formula, space group, case, functional, remark, formation energy [eV]
C5 Hf2 Mo1 Ti2, "R-3m, rhombohedral", "neutral carbon vacancy (V_C) (next to 3 Hf and 3 Mo), 40-atom cell, μ_i = μ_i(pure element)", r2SCAN+SOC, doubtful: it includes the strain energy of another functional's geometry, 0.29